[HSE06+D3] Ag2ZnGeTe4 (I-4, No. 82): volume per atom = 29.1 Å3/atom
[the RPA on formation and cohesion (on r2SCAN's orbitals)] zinc-blende GaBi (F-43m, No. 216): cohesive energy in the random-phase approximation = 2.62 eV atom⁻¹, ACFDT-RPA formation energy = 0.00 eV atom⁻¹
[r2SCAN] Sc3Sb2S (P-3m1, No. 164): bulk elastic modulus = 78 GPa
[r2SCAN] SrPd2Zn3 (P6/mmm): enthalpy of formation = -0.56 eV atom⁻¹